{"compound": "Er2CoSbI2", "space_group": "No. 156", "method": "r²SCAN+rVV10", "remark": "4f moments left out", "total magnetic moment per atom [μB/atom]": 0.00}
{"compound": "KAgZnSiO4", "space_group": "Pc", "system": "(011) surface", "method": "r2SCAN", "E_surf [J/m²]": 0.66}
{"compound": "NaMgZnAlTe4", "space_group": "No. 82", "system": "(101)-oriented surface", "method": "r2SCAN", "remark": "may be polar", "E_surf [J/m²]": 0.40}
{"compound": "YAlO3 perovskite", "system": "(121)-oriented surface", "method": "r2SCAN", "E_surf [J/m²]": 1.66}
{"compound": "K8Ba3CdIr4O16", "space_group": "No. 5", "method": "r²SCANh", "volume per atom [Å³ per atom]": 17.5}
{"compound": "MgWO4", "space_group": "No. 63", "experiment": "MgWO4 (P2/c): formation enthalpy = -345.2 kcal/mol (298 K)", "method": "r²SCAN+U", "formation energy per atom [eV per atom]": -2.54}
{"compound": "Lu2HfO4Se", "space_group": "R-3m", "method": "r2SCAN", "G [GPa]": 83, "Young's modulus E [GPa]": 213}
{"compound": "LiZr3Pd2N", "space_group": "No. 227", "method": "r2SCAN", "calculated density [g/cm³]": 7.62, "formation energy ΔEcp relative to the most competing phases [meV per atom]": 22, "cohesive energy [eV per atom]": 5.46, "DOS at EF [per eV per atom]": 0.48}
{"compound": "Zr2BN", "space_group": "No. 63", "method": "r2SCAN", "G [GPa]": 130, "Young's modulus E [GPa]": 322}
{"compound": "NiNb6S14", "space_group": "No. 146", "method": "HSE06", "calculated electronic band gap [eV]": 0.22}
{"compound": "LiMgAlNb6O11", "space_group": "No. 11", "system": "(201)-oriented surface", "method": "r2SCAN", "E_surf [J/m²]": 1.62}
{"compound": "LiGdHg7Zn7Se8S8", "space_group": "No. 8", "method": "r²SCAN+rVV10", "remark": "the magnetic order is undecided", "energy gain of the FM state over the most stable alternative spin configuration [meV per magnetic atom]": 0.0}
{"compound": "TiSi5O12", "space_group": "P2", "method": "r2SCAN", "STH level depth [eV]": 1.95, "self-trapped hole (STH) binding energy [eV]": 0.69}
{"compound": "NiPtSi", "space_group": "No. 62", "system": "(210)-oriented surface, non-spin-polarized", "method": "r2SCAN", "WF [eV]": 5.13}
{"compound": "orthorhombic BaSi2O5", "method": "derived from the study of a defect (r²SCAN, against HSE06's band edges), and from the study of self-trapping (r²SCAN, with the carrier's self-interaction removed)", "ΔE for replacing h⁺ with H⁺ [eV]": -1.16}
{"compound": "Cu15O16", "space_group": "No. 2", "method": "r²SCAN+U+rVV10", "highest magnetic moment on any atom [Bohr magnetons]": 0.63, "volume magnetization μ0M [T]": 0.00, "magnitude of the spin polarization at the Fermi level [%]": 0.00, "energy gain of the FM state over the most stable alternative spin configuration [meV per magnetic atom]": -33}
{"compound": "Hf2TiAlB4", "space_group": "No. 194", "method": "r2SCAN", "total magnetic moment per atom [μB/atom]": 0.00}
{"compound": "MgNiO3", "space_group": "R-3", "method": "r²SCAN+rVV10, for its lowest face", "γs [J/m²]": 1.21, "surface IP [eV]": 7.74}
{"compound": "Ba4Pd", "space_group": "No. 63", "method": "r2SCAN", "remark": "the magnetic order is undecided", "total magnetic moment per atom [μB/atom]": 0.04}
{"compound": "Rb12Zn17GeS24", "space_group": "P1", "system": "no spin", "method": "r2SCAN", "volume per atom [Å³ per atom]": 24.3}
{"compound": "Li2Ca4SiTe3", "space_group": "No. 59", "method": "r2SCAN", "G [GPa]": 27, "Young's modulus E [GPa]": 65}
{"compound": "Mg12Hg3SnTe16", "space_group": "No. 115", "system": "non-spin-polarized", "method": "HSEsol", "volume per atom [Å³ per atom]": 33.9}
{"compound": "La4O4SeS2", "space_group": "Amm2", "method": "r2SCAN", "total magnetic moment per atom [μB/atom]": 0.00}
{"compound": "YHgIO6", "space_group": "No. 149", "method": "r²SCAN+rVV10", "total magnetic moment per atom [μB/atom]": 0.00}
{"compound": "Y2Th3N6", "space_group": "No. 12", "method": "HSE06", "calculated electronic band gap [eV]": 2.19}
{"compound": "YCu8", "space_group": "R-3m", "system": "(0001) surface", "method": "r2SCAN", "E_surf [J/m²]": 1.32}
{"compound": "HfF3", "space_group": "No. 62", "method": "r2SCAN", "volume per atom [Å³ per atom]": 11.8}
{"compound": "V5ReSi2", "space_group": "No. 115", "method": "r2SCAN", "formation energy per atom [eV per atom]": -0.59}
{"compound": "Ca4Zn2As2Te3", "space_group": "No. 164", "method": "r²SCAN+rVV10", "incompressibility [GPa]": 50}
{"compound": "Ta8Ni32Zn8C", "space_group": "No. 160", "system": "non-spin-polarized", "method": "r2SCAN", "formation energy per atom [eV per atom]": -0.16}
{"compound": "LiIr3O6", "space_group": "No. 58", "system": "(012)-oriented surface", "method": "r2SCAN", "remark": "perhaps lowered by a distortion", "E_surf [J/m²]": 1.64}
{"compound": "V15AlB16", "space_group": "No. 25", "method": "r2SCAN", "incompressibility [GPa]": 279}